Simulation summary

| formula | case | theory | remark | result |
|---|---|---|---|---|
| amorphous In-Ga-Zn oxide (In:Ga:Zn = 3:2:1) | In atom (neighbours O at 2.01, 2.10, 2.11 and 2.21 Å; H at 1.75 Å; nearest metal In at 3.16 Å; 1.75 Å from the defect) at an O vacancy holding two H (charge 0; as two H on metals; the missing O was bonded to 3 In and 1 Ga; nearest metals In at 2.1 Å, Ga at 2.2 Å, In at 2.4 Å, In at 2.4 Å and Ga at 3.7 Å) | LAK ΔSCF on r²SCAN geometries | not checked against measurements; a learned potential made the glass | core-level In 3d binding-energy shift (relative to its element's mean in the defect-free film) -0.78 eV |
| HfO2 on InGaZn4O7 (both amorphous) | In atom (bonded to 5 O at 2.01 to 2.19 Å; 2.0 Å from the defect's centre; 1.9 Å into the amorphous InGaZn4O7 from the interface) at an O vacancy with added 2 H (charge +4; 1.0 Å into the amorphous InGaZn4O7 from the interface) in a stack | HSE06 ΔSCF | atoms' shifts narrowly missed their lab check; one small model of the interface; includes a wider rearrangement of the stack; the passivant doesn't stay bonded at the defect | core-level In 3d binding-energy shift (relative to the mean line inside the amorphous InGaZn4O7 without the defect) 0.95 eV |